{"formula": "Na2CaTi3W3FeCo5As9", "sg": "#157", "case": "(10-12) slab, non-spin-polarized", "xc": "r2SCAN meta-GGA", "remark": "may be polar", "specific surface energy [J/m^2]": 1.58}
{"formula": "MnFeCoNiB4", "sg": "#25", "case": "(1 1 2) slab", "xc": "r2SCAN meta-GGA", "specific surface energy [J/m^2]": 2.27}
{"formula": "Al4Si3O12", "sg": "#98", "case": "(1 0 5) slab", "xc": "r2SCAN meta-GGA", "remark": "may be polar", "specific surface energy [J/m^2]": 1.42}
{"formula": "CaInSn", "sg": "#194", "case": "(10-14) slab", "xc": "GGA-PBEsol", "specific surface energy [J/m^2]": 0.60}
{"formula": "BaSeO3", "sg": "#160", "case": "(11-20) slab", "xc": "r2SCAN meta-GGA", "specific surface energy [J/m^2]": 0.25}
{"formula": "Ta2Nb2Re3", "sg": "#139", "case": "(1 0 5) slab", "xc": "GGA-PBEsol", "specific surface energy [J/m^2]": 3.46}
{"formula": "NaAlCr4O8", "sg": "#216", "case": "(1 0 0) slab", "xc": "r2SCAN+U", "remark": "may be polar", "specific surface energy [J/m^2]": 1.30}
{"formula": "TlSn2Br5", "sg": "#33", "case": "(2 0 1) slab", "xc": "r2SCAN+rVV10", "specific surface energy [J/m^2]": 0.24}
{"formula": "WMoO6", "sg": "#146", "case": "(02-21) slab", "xc": "r2SCAN meta-GGA", "specific surface energy [J/m^2]": 0.68}
{"formula": "ScHf3B8", "sg": "#191", "case": "(30-31) slab", "xc": "r2SCAN meta-GGA", "specific surface energy [J/m^2]": 3.39}
{"formula": "pyrochlore Lu2Ti2O7", "sg": "Fd-3m", "case": "(211) surface", "xc": "r2SCAN meta-GGA", "specific surface energy [J/m^2]": 1.71}
{"formula": "NbZn2", "sg": "#194", "case": "(10-12) slab", "xc": "r2SCAN meta-GGA", "specific surface energy [J/m^2]": 2.19}
{"formula": "ζ-Fe2N-type V2C", "case": "(1 1 0) slab", "xc": "r2SCAN meta-GGA", "specific surface energy [J/m^2]": 3.34}
{"formula": "LiZn2Ge", "sg": "#225", "case": "(3 3 1) slab", "xc": "r2SCAN meta-GGA", "remark": "perhaps lowered by a distortion", "specific surface energy [J/m^2]": 0.07}
{"formula": "Al4GeSe3S", "sg": "#1", "case": "(0 1 0) slab", "xc": "r2SCAN+rVV10", "specific surface energy [J/m^2]": 0.64}
{"formula": "Cs6TlGaSb4", "sg": "Cm", "case": "(010) surface", "xc": "r2SCAN meta-GGA", "specific surface energy [J/m^2]": 0.22}